Simulation summary

| compound | space group | system | theory | remark | result |
|---|---|---|---|---|---|
| HfO2 on Si(001) with an interfacial SiO2 layer | - | Hf atom (bonded to 6 O at 1.98 to 2.44 Å; 2.5 Å from the defect's centre; 1.3 Å into the amorphous HfO2 from the SiO2/HfO2 interface nearest the channel's upper face) at an O vacancy (charge 0; 0.1 Å into the amorphous HfO2 from the SiO2/HfO2 interface nearest the channel's upper face) in a stack | r²SCAN ΔSCF on HSE06 geometries | atoms' shifts narrowly missed their lab check; one small model of the interface; includes a wider rearrangement of the stack; atoms move off their sites; a final state kept from drawing electrons into an empty level; the frozen core made Hf's shifts 21% too large in test molecules | hafnium 4f binding energy minus its average over the interior of the amorphous HfO2 lacking the defect 0.25 eV |
| alpha-Al2O3 | R-3c | C on O's site next to Hf on Al's site, charge +1, atom: Hf with 5 O at 1.97 to 2.20 Å and 1 C at 2.17 Å, part of the defect | PBEsol ΔSCF on r²SCAN geometries | such values missed their lab check, which had only other elements; the frozen core may make Hf's shifts 10 to 20% too large | Hf 4f core-level shift with respect to Hf_Al in the +1 charge state -0.85 eV |
| (010)-oriented monoclinic HfO2 between two (001)-oriented TiN electrodes with O added at an areal density of 7.5 nm⁻² | - | Hf atom (bonded to 6 O at 1.99 to 2.17 Å; 2.0 Å from the defect's centre; 3.1 Å into the monoclinic HfO2(010) from the electrode's outer plane) at an O vacancy (4.1 Å into the monoclinic HfO2(010) from the electrode's outer plane) in a stack | PBEsol ΔSCF on r²SCAN geometries | atoms' shifts narrowly missed their lab check; one small model of the interface; includes a wider rearrangement of the stack; atoms move off their sites; the defect has rebonded away from its first site; a lower structure may be missing; the shift's zero is unsure by a few tenths of an eV; the frozen core made Hf's shifts 21% too large in test molecules | Hf 4f BE shift (zero at the mean line of defect-free monoclinic HfO2(010), 3–5.5 Å from the metal) 0.12 eV; initial-state contribution to the Hf 4f core-level shift relative to the average line 3 to 5.5 Å from the metal in defect-free monoclinic HfO2(010) 0.14 eV; screening part of the Hf 4f XPS chemical shift, measured from the mean line position 3–5.5 Å away from the metal in (010)-oriented monoclinic HfO2 with the defect absent -0.02 eV |
| tetragonal HfSiO4 | I41/amd, no. 141 | La–F defect pair (La_Hf–F_O), charge 0, atom: Hf with 7 O at 2.06 to 2.34 Å and 1 F at 2.43 Å, 2.4 Å from the defect | HSE06 ΔSCF on r²SCAN geometries | such values missed their lab check, which had only other elements; the frozen core may make Hf's shifts 10 to 20% too large | Hf 4f core-level shift relative to the perfect crystal 0.34 eV |
| amorphous HfO2/amorphous In3GaZn2O8 heterostructure | - | Hf atom (bonded to 6 O at 2.05 to 2.14 Å; 2.3 Å from the defect's centre; 1.2 Å into the amorphous HfO2 from the interface) at an O vacancy (charge +2; 0.7 Å into the amorphous In3GaZn2O8 from the interface) in a stack | PBEsol ΔSCF on HSE06 geometries | atoms' shifts narrowly missed their lab check; one small model of the interface; the frozen core made Hf's shifts 21% too large in test molecules | Hf 4f BE shift vs. the same atom without the defect 0.42 eV; initial-state term of ΔEB(Hf 4f) relative to the same atom in the defect-free model 0.42 eV; contribution of final-state screening to the hafnium 4f XPS shift compared with the same atom without the defect 0.00 eV |
| cubic Y2O3 | - | Hf–Ca defect pair (Hf_Y–Ca_Y), charge 0, on the Y site with 6 O at 2.25 to 2.33 Å and the Y site with 6 O at 2.28 Å, atom: Hf with 6 O at 2.05 to 2.21 Å, part of the defect | r²SCAN ΔSCF | such values missed their lab check, which had only other elements; the frozen core may make Hf's shifts 10 to 20% too large | Hf 4f core-level shift with respect to Hf_Y in the +1 charge state -0.36 eV; initial-state term of ΔEB(Hf 4f) (reference: Hf on the Y site, defect charge +1) -0.36 eV; final-state screening term in ΔEB(Hf 4f) relative to Hf_Y(q = +1) 0.00 eV |
| HfO2 layer on the (001) surface of silicon | - | Hf atom (bonded to 5 O at 2.02 to 2.18 Å; 2.1 Å from the defect's centre; 2.5 Å into the amorphous HfO2 from the interface) at an O vacancy (charge 0; 2.7 Å into the amorphous HfO2 from the interface) in a stack | HSE06 ΔSCF | atoms' shifts narrowly missed their lab check; one small model of the interface; the frozen core made Hf's shifts 21% too large in test molecules | hafnium 4f binding energy minus its average over the interior of the amorphous HfO2 lacking the defect -0.63 eV |
| AlN | - | Hf–C defect pair (Hf_Al–C_N), charge 0, atom: Hf with 1 C at 2.03 Å and 4 N at 2.05 to 2.93 Å, part of the defect | PBEsol ΔSCF on r²SCAN geometries | such values missed their lab check, which had only other elements; the frozen core may make Hf's shifts 10 to 20% too large | Hf 4f core-level shift with respect to Hf_Al in the +1 charge state -1.27 eV |
| monoclinic HfO2(010) between Mo(110) electrodes with 5.6 more O per nm² | - | Hf atom (bonded to 7 O at 1.97 to 2.34 Å; bonded to the added O; 2.8 Å into the monoclinic HfO2(010) from the electrode's outer plane) at interstitial O (3.8 Å into the monoclinic HfO2(010) from the electrode's outer plane) in a stack | r²SCAN ΔSCF | atoms' shifts narrowly missed their lab check; one small model of the interface; includes a wider rearrangement of the stack; atoms move off their sites; a final state screened by an electron from the metal, up to 1 eV under the poorly screened one; the shift's zero is unsure by a few tenths of an eV; the frozen core made Hf's shifts 21% too large in test molecules | Hf 4f BE shift (zero at the mean line of defect-free monoclinic HfO2(010), 3–5.5 Å from the metal) -0.37 eV |
| monoclinic HfO2 | P21/c | F on O's site next to S on O's site, charge -1, on the O site with 3 Hf at 2.04 to 2.14 Å, atom: Hf with 5 O at 2.12 to 2.21 Å, 1 F at 2.36 Å and 1 S at 2.36 Å, 2.2 Å from the defect | r²SCAN ΔSCF | such values missed their lab check, which had only other elements; the frozen core may make Hf's shifts 10 to 20% too large; less sure, as charge may have moved towards the hole | Hf 4f core-level shift relative to the perfect crystal -1.65 eV; core-hole screening component of the hafnium 4f XPS chemical shift vs. the defect-free crystal -0.92 eV |
| Hf0.5Zr0.5O2 on Si(001) with an interfacial SiO2 layer | - | Hf atom (bonded to 1 H at 1.86 Å and 6 O at 2.00 to 2.52 Å; bonded to the added H; 0.9 Å into the amorphous SiO2 from the SiO2/Hf0.5Zr0.5O2 interface nearest the channel's lower face) at interstitial H (charge -1; 1.8 Å into the amorphous SiO2 from the SiO2/Hf0.5Zr0.5O2 interface nearest the channel's lower face) in a stack | PBEsol ΔSCF on HSE06 geometries | atoms' shifts narrowly missed their lab check; one small model of the interface; a final state kept from drawing electrons into an empty level; the frozen core made Hf's shifts 21% too large in test molecules; includes this model's interface dipole | hafnium 4f binding energy minus its average over the interior of the amorphous Hf0.5Zr0.5O2 lacking the defect -0.46 eV; Hf 4f ΔBE (initial-state part, ref. mean BE inside a-Hf0.5Zr0.5O2 without the defect) -0.65 eV; total minus initial-state Hf 4f BE shift, both measured from the mean line inside the amorphous Hf0.5Zr0.5O2 with the defect absent 0.19 eV |
| m-ZrO2 | - | Sc–Hf defect pair (Sc_Zr–Hf_Zr), charge -1, atom: Hf with 7 O at 2.06 to 2.26 Å, part of the defect | r²SCAN ΔSCF | such values missed their lab check, which had only other elements; the frozen core may make Hf's shifts 10 to 20% too large | Hf 4f core-level shift with respect to Hf_Zr in the 0 charge state -0.19 eV; initial-state term of ΔEB(Hf 4f) (reference: Hf on the Zr site, defect charge 0) -0.18 eV; final-state screening term in ΔEB(Hf 4f) relative to Hf_Zr(q = 0) -0.01 eV |
| amorphous HfO2/amorphous InGa3Zn2O8 heterostructure | - | Hf atom (bonded to 6 O at 2.01 to 2.31 Å and 2 F at 2.24 to 2.52 Å; bonded to the added F; 0.2 Å into the amorphous HfO2 from the interface) at an O vacancy with added 2 F (charge 0; 1.4 Å into the amorphous HfO2 from the interface) in a stack | r²SCAN ΔSCF on HSE06 geometries | atoms' shifts narrowly missed their lab check; one small model of the interface; includes a wider rearrangement of the stack; the frozen core made Hf's shifts 21% too large in test molecules | Hf 4f BE shift vs. the same atom without the defect 0.30 eV |
| (100)-oriented orthorhombic Hf0.5Zr0.5O2 on amorphous SiO2 | - | Hf atom (bonded to 6 O at 1.92 to 2.62 Å; 2.4 Å from the defect's centre; 1.3 Å into the orthorhombic Hf0.5Zr0.5O2 from the interface) at an O vacancy (charge -2; 3.0 Å into the orthorhombic Hf0.5Zr0.5O2 from the interface) in a stack | r²SCAN ΔSCF on HSE06 geometries | atoms' shifts narrowly missed their lab check; one small model of the interface; the alloy is an ordered stand-in; the frozen core made Hf's shifts 21% too large in test molecules | Hf 4f BE shift vs. the same atom without the defect -1.44 eV |
| amorphous HfO2/amorphous Al2O3 heterostructure | - | Hf atom (bonded to 6 O at 2.07 to 2.37 Å; 2.5 Å from the defect's centre; 3.5 Å into the amorphous HfO2 from the interface) at an O vacancy (charge -2; spin moment 2 μB; 5.1 Å into the amorphous HfO2 from the interface) in a stack | r²SCAN ΔSCF on HSE06 geometries | atoms' shifts narrowly missed their lab check; one small model of the interface; the mean of any spin-split line; includes a wider rearrangement of the stack; the frozen core made Hf's shifts 21% too large in test molecules | Hf 4f BE shift vs. the same atom without the defect -2.04 eV |
| HfO2-covered GaN(0001) | - | Hf atom (bonded to 7 O at 1.96 to 2.69 Å; 2.3 Å from the defect's centre; 2.0 Å into the amorphous HfO2 from the interface at the Ga face (0001) of GaN) at an O vacancy (charge +2; 2.5 Å into the amorphous HfO2 from the interface at the Ga face (0001) of GaN) in a stack | r²SCAN ΔSCF on HSE06 geometries | atoms' shifts narrowly missed their lab check; one small model of the interface; the frozen core made Hf's shifts 21% too large in test molecules | Hf 4f BE shift vs. the same atom without the defect 0.80 eV |